Computed values

crystal  space group  case  method  thermopower of the undoped material at 600 K with DOS-proportional scattering [μV/K]
PbTe (lead telluride)  P6_3/mmc, no. 194  temperature: 600, bands: hse06  Boltzmann transport with scattering in proportion to the density of states (r2SCAN's bands fitted to HSE06's, with spin-orbit coupling)  -2
GeInTe  R-3m, no. 166  temperature: 600  scattering in proportion to the density of states in r2SCAN with spin-orbit coupling  -90
Hg5O2  P-1, no. 2  temperature: 600  scattering in proportion to the density of states in r2SCAN  -111
SrNd3ON3  P4/mmm  temperature: 600  scattering in proportion to the density of states in r2SCAN with spin-orbit coupling  -228